Computed values

| formula | space group | system | method | remark | result |
|---|---|---|---|---|---|
| tetragonal LaRhNiSnSb | P4/nmm | Rh_{Sn}⁰, 30-atom host supercell | DFT (r2SCAN) | - | density of electronic states g(E) within roughly 0.4 eV on either side of the Fermi level 0.683 states/eV per atom |
| cubic ZrCuGa | F-43m | - | DFT (PBEsol) | - | density of electronic states g(E) within roughly 0.4 eV on either side of the Fermi level 0.202 states/eV per atom |
| trigonal CoAg2Cu | P3m1 | - | MS-PBEl | - | density of electronic states g(E) within roughly 0.4 eV on either side of the Fermi level 0.486 states/eV per atom; spin polarisation of the electronic states near the Fermi level -40.34 %; largest local magnetic moment (spin contribution) 1.977 μB |
| Hf2ZrC2N | Cm | - | MS-B86bl | - | density of electronic states g(E) within roughly 0.4 eV on either side of the Fermi level 0.166 states/eV per atom |
| rhombohedral CoPd5 | R32 | Ni_{Co}, 1 out of 4 | hybrid DFT (HSE06) | doubtful: the cell isn't fully relaxed | density of electronic states g(E) within roughly 0.4 eV on either side of the Fermi level 0.655 states/eV per atom; spin polarisation of the electronic states near the Fermi level -55.27 %; net spin magnetisation per cell 13.88 μB; largest local magnetic moment (spin contribution) 2.664 μB |
| Ca2Au4AgAl3 | P-4m2 | neutral O interstitial, 30-atom cell | BEEF-vdW | - | density of electronic states g(E) within roughly 0.4 eV on either side of the Fermi level 0.403 states/eV per atom |
| tetragonal Ca2ZnGa7 | P-4m2 | - | hybrid DFT (HSE06) | - | density of electronic states g(E) within roughly 0.4 eV on either side of the Fermi level 0.188 states/eV per atom |
| D019 MoCo3 | P63/mmc | Sb substituting for Co, 1 in 18 | hybrid DFT (HSE06) | - | density of electronic states g(E) within roughly 0.4 eV on either side of the Fermi level 0.401 states/eV per atom; spin polarisation of the electronic states near the Fermi level 12.59 %; net spin magnetisation per cell 35.87 μB; largest local magnetic moment (spin contribution) 2.254 μB |
| monoclinic Fe3PtPd3Ni5 | Pm | Ni_{Pd}⁰ (next to 4 Fe, 3 Ni, 3 Pd and 2 Pt), 24-atom host supercell | r2SCAN+rVV10 | - | density of electronic states g(E) within roughly 0.4 eV on either side of the Fermi level 0.634 states/eV per atom; spin polarisation of the electronic states near the Fermi level -55.54 %; net spin magnetisation per cell 30.85 μB; largest local magnetic moment (spin contribution) 3.423 μB |
| trigonal Ti3Ta3V2C4 | P3m1 | Hf_{Ta} (site 2 of 3), 1 out of 12 | r2SCAN+rVV10 | - | density of electronic states g(E) within roughly 0.4 eV on either side of the Fermi level 0.553 states/eV per atom; spin polarisation of the electronic states near the Fermi level 22.62 %; largest local magnetic moment (spin contribution) 1.962 μB |
| phi-AgIn2 | I4/mcm | Be_{In}, 1 out of 16 | hybrid DFT (HSE06) | - | density of electronic states g(E) within roughly 0.4 eV on either side of the Fermi level 0.329 states/eV per atom |
| orthorhombic Sr5Ga2Bi | Fmmm | Si_{Ga}, 1 out of 8 | rev-vdW-DF2 | - | density of electronic states g(E) within roughly 0.4 eV on either side of the Fermi level 0.790 states/eV per atom |
| rhombohedral PtTe | R-3m | Ir_{Pt}, 1 out of 14 | r2SCAN+rVV10 | - | density of electronic states g(E) within roughly 0.4 eV on either side of the Fermi level 0.447 states/eV per atom |
| tetragonal CaY2In9 | P4/mmm | O_{i}⁰, 24-atom host supercell | DFT-LDA | - | density of electronic states g(E) within roughly 0.4 eV on either side of the Fermi level 0.432 states/eV per atom |
| Nb4Mn4Ru4Al3Ga | P-43m | - | DFT (PBEsol) | - | density of electronic states g(E) within roughly 0.4 eV on either side of the Fermi level 0.852 states/eV per atom; spin polarisation of the electronic states near the Fermi level -59.62 %; largest local magnetic moment (spin contribution) 0.911 μB; mixing energy relative to NbMnRuGa and NbMnRuAl in the F-43m structure -0.299 meV atom⁻¹ |
| SrNi4Cu8 | I4/mmm | - | MS-B86bl | - | density of electronic states g(E) within roughly 0.4 eV on either side of the Fermi level 0.631 states/eV per atom |